| Crystal | Space group | Case | Theory | Remark | Result |
|---|---|---|---|---|---|
| intermetallic Y$_2$Ir$_2$Zn$_{15}$ | No. 166 | - | r2SCAN | - | unscreened Drude plasma energy 3.33 eV; minimum unscreened ħω_p over polarizations 3.15 eV; energy of the lowest plasmon mode 14.14 eV; plasmonic quality factor −ε$_1$/ε$_2$ at 633 nm 0.58; solar absorptance at zero transmittance 32 %; fraction of daylight transmitted by a 10-nm-thick film 27 % |
| SnCO3 | Pnma | - | r2SCAN+rVV10 | - | cell volume per atom 13.7 A^3/atom |
| intermetallic Ca$_2$Cu$_2$Al | No. 15 | - | r2SCAN | metallic, and in good metals electrons carry most of the heat | B/G ratio 2.22; longitudinal sound velocity 4.79 km s⁻¹; speed of sound (transverse waves) 2.54 km s⁻¹; average sound speed v$_{avg}$ 2.84 km s⁻¹; Θ$_D$ 306 K; minimal lattice thermal conductivity (k$_{min}$) 0.72 W/(m K) |
| RbLiSrCl4 | P21/m | - | r2SCAN+rVV10 shifted to the HSE06 gap | - | static index of refraction (electronic only) 1.64; optical permittivity ε$_{opt}$ 2.68; RI at 589 nm 1.66; long-wavelength refractive-index anisotropy 0.018; birefringence at 589 nm 0.019; V$_d$ 49 |
| manganese tin tantalum oxide MnSn$_2$TaO$_8$ | No. 65 | - | r2SCAN+U | - | ρ 7.19 g/cm3 |
| C$_{18}$H$_{36}$I$_{20}$N$_4$ | No. 2 | - | r2SCAN+rVV10 shifted to the HSE06 gap | - | static index of refraction (electronic only) 2.43; optical permittivity ε$_{opt}$ 5.90; RI at 589 nm 3.14; long-wavelength refractive-index anisotropy 0.422; birefringence at 589 nm 1.185; photon energy hν at the 1 per micron onset of direct absorption 1.77 eV |
| rubidium thallium cobalt bromide RbTlCoBr$_4$ | No. 11 | - | r2SCAN+U+rVV10 | - | density of states effective mass for electrons 6.9 m_e; effective DOS N$_c$ (T = 300 K) 4.6e+20 cm⁻³; gap to the next-higher conduction band in the same spin channel 0.00 eV; hole effective mass 7.7 m_e; hole DOS mass m$_{dh}$ 9.5 m_e; effective density of states at the valence band edge at 300 K 7.4e+20 cm⁻³ |
| Y3Co4Ge4 | Immm | - | r2SCAN | - | average volume of yttrium atoms by Bader partitioning 15.1 Å³; average volume of cobalt atoms by Bader partitioning 16.0 Å³; average volume of germanium atoms by Bader partitioning 20.0 Å³ |
| barium nickel iridium arsenide BaNiIrAs$_2$ | No. 119 | Ir-193 Moessbauer spectrometry | r2SCAN | - | chemical isomer shift of Ir relative to iridium metal -0.35 mm/s |
| lanthanum gold germanide LaAu$_2$Ge$_3$ | No. 139 | - | r2SCAN | - | La 5d electron count per atom (filled states) 2.2; centre of gravity of the occupied La 5d states with respect to the Fermi energy -2.79 eV; La 4f electron count per atom (filled states) 0.2; centre of gravity of the occupied La 4f states with respect to the Fermi energy -2.02 eV; Au 5d electron count per atom (filled states) 9.5; centre of gravity of the occupied Au 5d states with respect to the Fermi energy -5.53 eV |
| rubidium americium oxide Rb$_2$AmO$_4$ | No. 139 | - | r2SCAN | One compound that might be among its lowest competing phases, Rb8Am9O31 (structure by analogy, space group Pbcn, with 192 atoms in its primitive cell), went uncalculated, so the energy above the hull may be too low | formation energy relative to the convex hull 0.0 meV/atom |
| vanadium fluoride VF$_4$ | No. 55 | - | r2SCAN+U+rVV10 | - | m$_e$* 27.00 m_e |